Simulation summary

Calculations on a free pair of neutral tin and lead atoms (pair energy minus the sum of the isolated-atom energies, lowest state found) with scalar-relativistic LDA (remark: not checked against measurements) yield an interatomic potential at 0.9 Å of 554.0 eV, an interatomic potential at 1 Å of 350.7 eV and an interatomic potential at 1.1 Å of 222.5 eV.

With rev-vdW-DF2, we obtain for Ti(CH3)Cl2 adsorbed on Al-terminated γ-TiAl(110) a Bader charge on the adsorbate (net) of -1.11 e, an adsorption-induced work function change at a coverage of one adsorbate per 1.37 nm² of 0.11 eV and a highest harmonic vibrational frequency of the adsorbate of 3002 1/cm.

Calculations on interstitial Pt in 3C-SiC (space group F-43m) (in the growth that favours it most, with chemical potentials relative to the elements of -0.86 eV for Pt) with r²SCAN with HSE06 band edges (remark: a lower state may be missing; not checked against measurements) yield a formation energy at the VBM for charge state +2 of 7.29 eV, a formation energy at the VBM for charge state +1 of 8.21 eV, a formation energy at the VBM for charge state 0 of 9.56 eV and a formation energy with the Fermi level at midgap of 9.33 eV.

With TASK, we obtain for oxygen vacancy near the HfO2/GaN(0001) interface (HfO2/GaN interface #1 (Ga-polar, (0001)), 2.5 Å on the amorphous HfO2 side, bonded to 3 Hf) (remark: one site in one model; the defect moves or rebonds away from this site; a lower structure may be missing; the same calculation in HSE06 missed its lab check) an ε(+2/0) − E_VBM, GaN of 3.07 eV.

With B2GP-PLYP-D3(BJ)//ωB97X-D3(BJ), we obtain for the gas-phase ion-pair formation e⁻ + Ir(EtCp)(cod) → Ir(cod)⁺ + EtCp⁻ + e⁻ (cod: 1,5-cyclooctadiene) (remark: not checked against measurements) an Eth (thermochemical, 0 K) of 9.35 eV.

With rev-vdW-DF2, we obtain for WOF4 adsorbed on Si-terminated tetragonal WSi2(112) (remark: this method missed its lab check on binding energies) a harmonic Gibbs free energy of adsorption at 10 Pa and 200 °C of 0.67 eV, a harmonic Gibbs free energy of adsorption at 10 Pa and 300 °C of 0.92 eV and a harmonic Gibbs free energy of adsorption at 10 Pa and 400 °C of 1.16 eV.

Calculations on a vacuum-separated HfO2 (001) slab containing 6 cation planes and constructed from the non-centrosymmetric orthorhombic structure (space group Pca2_1) (polar axis along c, 1×2 supercell (52 Å²) with 2 OH⁻ adsorbed on the positive surface and 2 H⁺ on the negative surface, 2 Dy substituting for Hf and 1 oxygen vacancy, dopants in the outermost cation layer of the positive polar surface) with PBEsol on r²SCAN+rVV10 geometries (remark: the same calculation in r2SCAN+rVV10 missed its lab check; includes a lasting rearrangement of the host; the doped film is only metastable with the dopants in the middle) yield a segregation energy from the film's middle (negative if favorable) of -0.095 eV per Dy.

Calculations on a free pair of neutral hydrogen and rhenium atoms (pair energy minus the sum of the isolated-atom energies, lowest state found) with scalar-relativistic LDA (remark: not checked against measurements; lacks spin-orbit coupling, which matters here) yield an interatomic potential at 1 Å of 6.799 eV, an interatomic potential at 1.1 Å of 2.712 eV, an interatomic potential at 1.2 Å of 0.164 eV, an interatomic potential at 1.3 Å of -1.383 eV and an interatomic potential at 1.4 Å of -2.265 eV.

Calculations on Al(acac)Cl2 adsorbed on Al-terminated θ-CuAl2(001) (acac: acetylacetonate) with optB88-vdW//rev-vdW-DF2 (remark: the same calculation in rev-vdW-DF2 missed its lab check; an adsorbate has partly split) yield an E_ads (negative if bound) of -2.23 eV and a formation energy (reference states: Al(s), CH4(g), H2O(g), HCl(g), H2(g)) of -1.56 eV.

With r²SCAN on r²SCAN+rVV10 geometries, we obtain for a surface O atom (bonded to Ru, and to C of the adsorbate; 1.0 Å above the adsorbate-free surface's top heavy atom) beside reacted hexafluorobutadiene (split into F (on Ru) and C4F5 (on O and Ru)) on (2×2)-O/Ru(0001) (0.25 ML, hcp hollow) (coverage 0.99 × 10¹⁴ cm⁻²) (remark: other products may be lower) a Bader charge on O in the ground state of -1.16 e and a Bader atomic charge q(O) in the core-hole final state, hole charge counted of -0.73 e.

With r²SCAN+rVV10 with PBEsol's Born charges and ε∞, we obtain for rutile-structured TiO2 with Y-for-Ti and F-for-O substitutions (1 and 1, respectively, per 8-f.u. supercell) (energetically preferred among the configurations studied, no residual stress, space group No. 8 (Cm), a ≤ b (ideal rutile host axes), monodomain at 0 K with strain held fixed) (remark: this method missed its lab check; undoped rutile TiO2 comes out much too soft) a Tr(ε_static)/3 of 65.1, a static κ along the a axis of 66.3, a static dielectric tensor component εbb of 66.3 and a static dielectric constant along c of 62.6.

With transition-state theory on PBEsol, we obtain for a single Cu adatom on a 1-ML pseudomorphic Cu film on Ta(110) (remark: not checked against measurements; the adatom is metastable, as it's lower once it enters or rearranges the surface; the adatom is partly embedded, or the surface buckles under it; the added element's arrangement is assumed; the prefactor is assumed, and may be tenfold off; only a scale, as the barrier is under 3 kT) a per-path rate constant for adatom exchange with a surface atom at 25 °C of 3.9e+11 s⁻¹, a per-path rate constant for adatom exchange with a surface atom at 100 °C of 8.5e+11 s⁻¹, a per-path rate constant for adatom exchange with a surface atom at 250 °C of 2.3e+12 s⁻¹ and a per-path rate constant for adatom exchange with a surface atom at 400 °C of 4.1e+12 s⁻¹.

With LDA, we obtain for TiO2:Al (rutile, 2 Al_Ti + 1 V_O in 16 f.u.) (most stable configuration found, (101)-oriented film, +2% in-plane biaxial strain, P1 symmetry, axes of the ideal rutile cell) (remark: not checked against measurements; the rutile cell can't hold a distortion that may lower it; for one orientation of the dopants; undoped rutile TiO2 comes out much too soft; includes local shifts around the defects) an average a-axis polar displacement of titanium atoms of 0.024 Å, an average polar displacement of Ti along b of 0.028 Å and a mean Ti polar displacement ⟨uc⟩ of 0.033 Å.

Calculations on an O atom (bonded to 1 Ga and 3 Zn; 2.24 Å from the defect) at an O vacancy holding two H (charge 0; as two H on metals; the missing O was bonded to 1 Ga and 3 Zn; nearest metals Ga at 1.9 Å, Zn at 2.0 Å, Zn at 2.0 Å, Zn at 2.3 Å and Ga at 3.4 Å) in a-InGaZnO (In:Ga:Zn = 1:3:6) with HSE06 on r²SCAN geometries (remark: such values missed their lab check; a learned potential made the glass) yield a ¹⁷O quadrupole coupling C_Q (eQV_zz/h) of 1.94 MHz.

Calculations on the gas-phase ion-pair formation e⁻ + AlCl2(dmae) → AlCl(dmae)⁺ + Cl⁻ + e⁻ (dmae: 2-dimethylaminoethoxo) with B2GP-PLYP-D3(BJ)//ωB97X-D3(BJ) (remark: not checked against measurements) yield an Eth (thermochemical, 0 K) of 7.40 eV.

Calculations on the gas-phase reaction MoF6 + SiH4 → MoHF5 + SiH3F with PBE0-D3(BJ) (remark: not checked against measurements) yield a reaction enthalpy at 298 K of 2.8 kJ/mol and a reaction entropy at 298 K and 1 bar of 36 J/(mol K).

With binary-encounter-Bethe (BEB) theory on Hartree-Fock orbitals with an ωB97M-V threshold, we obtain for gaseous HfCl3(OCH2CF3) (name: trichloro(2,2,2-trifluoroethoxo)hafnium) (remark: not checked against measurements; Hartree-Fock's electronic state may differ from DFT's) a maximum total electron-impact ionization cross section of 19.0 Å² and an energy of the electron-impact ionisation cross-section maximum of 88 eV.

With r2SCAN, we obtain for an O atom (bonded to 2 In, 1 Ga and 1 Zn; 3.40 Å from the defect) at an O vacancy holding one H (charge -1; as H on metal; the missing O was bonded to 2 In and 1 Zn; nearest metals Zn at 1.8 Å, In at 2.1 Å, In at 2.3 Å, In at 3.3 Å and In at 3.4 Å) in a-InGaZnO (In:Ga:Zn = 2:1:3) (remark: not checked against measurements; a learned potential made the glass; metals trap two of the electrons, and in HSE06 such forms are almost never as stable as charge +1; includes a lasting rearrangement of the glass; without the cell's charged background, about 0.2 eV higher per unit of positive charge; with the core hole its sign may differ) an O 1s XPS binding energy shift (initial-state approximation) referenced to the mean of all O sites in the defect-free film of 0.17 eV and an initial-state chemical shift of the O 1s XPS binding energy from the same atom's defect-free value of -0.13 eV.

With HSE06, we obtain for hydrogen on the oxygen site in ordered inverse spinel zinc orthostannate (space group P4122, no. 91) (site 8d, coordination Zn ×3, Sn ×1, d_avg = 2.04 Å) a dNN(H–Sn) at q = +1 of 1.96 Å and a displacement of H from the lattice site in charge state +1 of 0.23 Å.

Calculations on the PtF6–purge–SiH4–purge sequence for thermal ALD of PtSi on the Si-terminated PtSi(011) substrate (lattice constants b < a < c) (doses: 10 Pa for 2 s then 100 Pa for 10 s, with 5 s purges) with a mean-field microkinetic model on r²SCAN+rVV10//rev-vdW-DF2 (worse than guessing on published processes) (remark: this model missed its lab check; some by-products' volatility is assumed; saturation is unsure, as dense layers rebuild the surface; no growth of PtSi; that may be false, as this functional puts deposition too far uphill; not yet steady) yield a net Pt deposition per ALD cycle at 100 °C of 0.00 atoms/nm² and a net Si deposition per ALD cycle at 100 °C of 0.00 atoms/nm².

Calculations on gaseous Ta(O)H (name: hydridooxotantalum) with r²SCAN-D4//ωB97X-D3(BJ) (remark: the singlet is spin-contaminated, so the true gap may differ much; a ground state's spin is unsure) yield a ΔE_elec(singlet − triplet) of 0.05 eV.

Calculations on the second transition state in the aqueous oxidation of the Si-H bond of Si(OH)-H on an edge of a ten-atom cage cut from silicon and capped with H, as on a (100) face (a cluster model of silicon) by H2O2 (3 further explicit waters, etchant at 1 mol/L, multistep oxidation; at this point: H-O forms, Si-H breaks, O-O breaks and H transfer) with ωB97M-V/SMD//B3LYP-D4 yield a WBI(Si–H_leaving) of 0.58, an intrinsic atomic orbital (IAO) charge on the Si center of 0.90 e and an intrinsic atomic orbital (IAO) charge of the departing hydrogen of -0.19 e.

With scalar-relativistic LDA, we obtain for a free pair of neutral potassium and osmium atoms (pair energy minus the sum of the isolated-atom energies, lowest state found) (remark: not checked against measurements) an interatomic potential at 0.7 Å of 621.9 eV, an interatomic potential at 0.8 Å of 368.4 eV and an interatomic potential at 0.9 Å of 222.1 eV.

With B3LYP-D4/C-PCM, we obtain for the second transition state in the aqueous cleavage of the Si-O bond of Si(OSiH3)2F-OSiH3 (a cluster model of SiO2) by two HF (3 further explicit waters, etchant at 1 mol/L, its parts already together, associative path; at this point: 2 H transfers) an interatomic distance r(Si-O) for the bond to the departing group of 1.828 Å and an abs(ν_imag) of 440 1/cm.

Calculations on the band of the Si-O stretch of OH bonded to Si (mixed with the motion of the slab's own bonds; the higher in wavenumber of 2 such; one mode per cell) at the reacting site before the step O-H* + SiMe3Cl → O-SiMe2Cl* + CH4 on amorphous SiO2 with 4.1 OH per nm² (1.5 nm² cell) with r²SCAN+rVV10 (remark: such values missed their lab check in r2SCAN+rVV10; one small patch, and a learned potential made the glass) yield a ν̃_harm of 964 1/cm and a harmonic freq. (deuterated, H → D) of 944 1/cm.

With harmonic transition-state theory on optB88-vdW//rev-vdW-DF2, we obtain for CCCCC* dissociation to CCCC* and C* over Si-terminated tetragonal MoSi2 (112) (remark: the same calculation in rev-vdW-DF2 missed its lab check on barriers; the surface itself rearranges) a log10(k1/s⁻¹), forward step, T = 200 °C of -5.6, a log10(k1/s⁻¹), forward step, T = 300 °C of -2.2, a log10(k1/s⁻¹), forward step, T = 400 °C of 0.2 and a log10 of the reverse rate coefficient in s⁻¹ per surface site at 300 °C, for unit coverages of the reacting species of 5.1.

With PBE0-D3(BJ)//ωB97X-D3(BJ), we obtain for the gas-phase dissociation EtC≡CEt → CH3CH2CCCH2 + CH3 (parent molecule: 3-hexyne) (remark: not checked against measurements) a bond dissociation energy (BDE) at 0 K of 3.12 eV.

Calculations on the reaction N-H* + N-SiH2Cl* → (N)2SiH2* + HCl (later ligand exchange; following N-H* + SiH2Cl2 → N-SiH2Cl* + HCl; the grafted Si is bonded to one NH of the surface) on β-Si3N4(0001) with mixed NH2 (6.0 per nm²) and NH (6.0 per nm²) termination (1.50 nm² surface cell) with r²SCAN+rVV10 (remark: not checked against measurements; may be largely strain; other bonds change too) yield a reaction energy ΔEr to the isolated products of 1.93 eV, a reaction energy to the adsorbed products, before desorption of 0.87 eV and an energy cost of desorbing the gaseous product from the surface of 1.06 eV.

With PBEsol, we obtain for off-center S on Al's site in Al (space group Fm-3m) (remark: not checked against measurements) a ΔEf relative to the most stable S site of 0.00 eV.

Calculations on a Ga atom (bonded to 4 O; 3.07 Å from the defect) at interstitial H (charge -1; as H on metal; nearest metals In at 1.9 Å, In at 2.0 Å, Ga at 2.6 Å, Ga at 3.1 Å and In at 3.1 Å) in a-InGaZnO (In:Ga:Zn = 2:2:1) with HSE06 on r²SCAN geometries (remark: such values missed their lab check; a learned potential made the glass; usually not the lowest form at this charge) yield a ⁷¹Ga quadrupolar coupling constant C_Q of 10.6 MHz.

Calculations on an ordered alloy with Mg on 1 of 16 Si sites in Si (silicon) (space group Fd-3m, no. 227) (electrically neutral F-43m cell of Si15Mg, tensile test along [111], fully relaxed apart from the imposed strain) with r2SCAN yield a d_min(Si–Si) at peak stress (neighbor pairs of the unstrained lattice) of 2.32 Å, a max. Si-Si interatomic distance at max. stress (zero-strain neighbor list) of 2.87 Å, a smallest silicon–magnesium separation at maximum stress between atoms that were neighbours at zero strain of 2.62 Å and a length of the longest original Si–Mg bond at the stress maximum of 2.72 Å.

With r²SCAN with semicore states, we obtain for an O atom (bonded to 1 In and 2 Ga at 1.82 to 2.09 Å) in glassy InGaZnO4 (defect-free quenched configuration #2) (remark: such values missed their lab check; a learned potential made the glass) a ¹⁷O quadrupole coupling C_Q (eQV_zz/h) of 4.93 MHz.